{"compound": "ordered Zn0.125Cd0.125Hg0.75Te", "space_group": "Pm, no. 6", "method": "Stillinger-Weber (force field)", "bulk modulus [GPa]": 44}
{"compound": "(10-10)-oriented HfMo2N3 surface", "space_group": "P6322, no. 182", "system": "8.7 Å slab", "method": "r2SCAN+SOC", "remark": "doubtful: the differences between the cells may be largely numerical noise or rounding", "work function [eV]": 3.4}
{"compound": "(100)-oriented MnNiCu2 surface", "space_group": "I4/mmm, no. 139", "system": "3.5 Å slab", "method": "r²SCAN", "density of states within about 0.2 eV of the Fermi level [states/eV per atom]": 0.531, "spin polarisation near the Fermi level [%]": -27.23, "largest spin moment on one atom [μB]": 4.105}
{"compound": "Al2InB3P3Sb3", "space_group": "P31m, no. 157", "method": "GGA-PBEsol", "theoretical band gap [eV]": 0.5}
{"compound": "Ga4NPAs2", "space_group": "Pmm2", "system": "Si substituting for P, 1 in 4", "method": "GGA-PBEsol", "density of states within about 0.4 eV of the Fermi level [states/eV per atom]": 0.160}
{"compound": "Zr3AuC", "space_group": "Cmcm", "system": "(110) surface, 6.5 Å film", "method": "GGA-PBEsol", "theoretical band gap [eV]": 0.0}
{"compound": "Ba3Ti4O9", "space_group": "R-3m, no. 166", "method": "r²SCAN", "density of states within about 0.4 eV of the Fermi level [states/eV per atom]": 0.327, "spin polarisation near the Fermi level [%]": 60.50, "largest spin moment on one atom [μB]": 0.710}
{"compound": "YAlSi", "space_group": "P31m", "system": "neutral B interstitial, 27-atom cell, from the pure elements", "method": "DFT-LDA", "remark": "doubtful: it includes the strain energy of another functional's geometry", "formation energy [eV]": 0.4}
{"compound": "Ru2Co2NiAl5", "system": "(11-20) film, about 8 Å thick (on the ordered crystal's own axes), with Si for the outermost Al", "method": "HSE", "density of states within about 0.2 eV of the Fermi level [states/eV per atom]": 0.237, "spin polarisation near the Fermi level [%]": 18.57}
{"compound": "ScZr8", "system": "(10-10) film, about 7 Å thick ({11-20} on the underlying hexagonal axes), with Ta for the outermost Zr", "method": "HSE", "work function [eV]": 4.6}
{"compound": "ordered Ni5AlSe1.5S0.5", "space_group": "Amm2, no. 38", "method": "DFT-LDA", "density of states within about 0.4 eV of the Fermi level [states/eV per atom]": 0.562}
{"compound": "Ag2TcBr6", "space_group": "R-3", "system": "sheet, 1 layer", "method": "r²SCAN", "work function [eV]": 6.0}
{"compound": "Sb2Te5", "space_group": "C2/m, no. 12", "system": "2D sheet, 3L", "method": "optB86b-vdW", "electron affinity [eV]": 4.6}
{"compound": "(100)-oriented Pt2ZnGa2 surface", "space_group": "P4/mbm, no. 127", "system": "3.5 Å slab", "method": "PET-OMat-S (machine-learned potential)", "surface energy [J/m2]": 1.2}
{"compound": "(110)-oriented Ir2AuZn3 surface", "space_group": "P4/mmm, no. 123", "system": "6.5 Å slab", "method": "GGA-PBEsol", "density of states within about 0.2 eV of the Fermi level [states/eV per atom]": 0.662}
{"compound": "(11-20)-oriented Co2AgCu surface", "space_group": "R3m, no. 160", "system": "7.8 Å slab", "method": "HSE12s", "remark": "doubtful: the run may have ended in a false, metastable or unconverged electronic or spin state", "work function [eV]": 4.2}
{"compound": "ScAlO3 perovskite", "space_group": "Pnma, no. 62", "system": "Cd_Sc, 1 of 8 replaced", "method": "r2SCAN+rVV10", "theoretical widest gap near the Fermi level [eV]": 5.048, "theoretical gap between filled and empty levels [eV]": 0.000}
{"compound": "(110)-oriented NbVFe2 surface", "space_group": "P4/mmm, no. 123", "system": "3.9 Å slab", "method": "GGA-PBEsol", "remark": "doubtful", "density of states within about 0.2 eV of the Fermi level [states/eV per atom]": 1.282, "spin polarisation near the Fermi level [%]": -13.37, "largest spin moment on one atom [μB]": 1.092}
{"compound": "Ti4SnC2Se", "space_group": "P-6m2, no. 187", "system": "Mo_Ti (site 1 of 2), 1 of 16 replaced", "method": "GGA-PBEsol", "density of states within about 0.4 eV of the Fermi level [states/eV per atom]": 0.442}
{"compound": "Ti4AlSiC2", "space_group": "P-6m2, no. 187", "method": "r2SCAN+rVV10", "density of states within about 0.4 eV of the Fermi level [states/eV per atom]": 0.372}
{"compound": "TaCo2Al", "space_group": "Fm-3m", "system": "Cu substituting for Co, 1 in 16", "method": "r2SCAN+rVV10", "density of states within about 0.4 eV of the Fermi level [states/eV per atom]": 0.279, "spin polarisation near the Fermi level [%]": 36.77, "net spin moment of the cell [μB]": 15.5, "largest spin moment on one atom [μB]": 1.227}
{"compound": "Ca3LaPd4", "space_group": "P4/mmm", "system": "Mg substituting for Ca (next to 6 Ca and 8 Pd), 1 in 12", "method": "HSE", "substitution energy [eV]": 0.2}
{"compound": "Ti3NbPt12", "space_group": "P4/mmm", "system": "neutral Ti-on-Pt antisite (site 2 of 5), 32-atom cell", "method": "N12", "density of states within about 0.4 eV of the Fermi level [states/eV per atom]": 0.797}
{"compound": "(010)-oriented Ta2WMo2 surface", "space_group": "Fmm2, no. 42", "system": "9.1 Å slab", "method": "r²SCAN", "density of states within about 0.2 eV of the Fermi level [states/eV per atom]": 0.694}
{"compound": "(010)-oriented ZnTiN2 surface", "space_group": "Pna21, no. 33", "system": "6.5 Å slab", "method": "r2SCAN+rVV10", "ionization potential [eV]": 4.5}
{"compound": "Ta4AlGe", "space_group": "I422, no. 97", "system": "As_Ge, 1 of 4 replaced", "method": "HSE", "density of states within about 0.4 eV of the Fermi level [states/eV per atom]": 0.459}
{"compound": "ordered TiTa0.5Nb0.5C2", "space_group": "Pmmm, no. 47", "system": "Vac_Ti^×, vs. pure elements, 32 atoms/cell", "method": "PET-OMAD-S (machine-learned potential)", "formation energy [eV]": 6.6}
{"compound": "TiSb3P", "space_group": "Pm", "method": "optB88-vdW", "remark": "doubtful: it includes the strain energy of another functional's geometry", "energy of mixing from TiP4 and TiSb4 in the Cmmm structure [meV/atom]": 40.77}
{"compound": "ordered Sn1.5Si5.5C", "space_group": "P3m1, no. 156", "system": "P_Si (site 10 of 11), 2.27% P doping", "method": "HSE", "remark": "doubtful: the cells may differ in a second way, such as a distortion that only some of them made, so their differences needn't come from the stated change", "density of states within about 0.4 eV of the Fermi level [states/eV per atom]": 0.098}
{"compound": "TiVRh2", "space_group": "P4/mmm", "method": "r²SCAN", "volume [Å³/atom]": 14}
{"compound": "Hf2Nb2TiC5", "space_group": "R-3m, no. 166", "method": "GGA-PBEsol", "formation energy [eV/atom]": -0.8}
{"compound": "(010)-oriented Mg2La3Au3Sn surface", "space_group": "Amm2, no. 38", "system": "6.5 Å slab", "method": "r²SCAN", "work function [eV]": 2.9}